Crystal & Space group & Case & Method & H nearest-neighbour distance at the dislocation core (q = +1) [angstrom] & Loewdin partial charge of the hydrogen atom at the dislocation core, for overall defect charge +1 [e] & Distance r from the core center, most stable site, charge state +1 [angstrom] & Percentage excess in Voronoi volume, in the pristine core, at its preferred site in charge state +1 [%] \\
\hline
SiC & F-43m & H_i at the Si-terminated core of the 30° Shockley partial, Burgers vector 1/6⟨112⟩, line along ⟨110⟩, glide plane (111), core structure: glide set, with its core atoms paired along the line, one defect per 12.3 Å of line & DFT-r2SCAN & 1.50 & -0.18 & 0.6 & 2.6 \\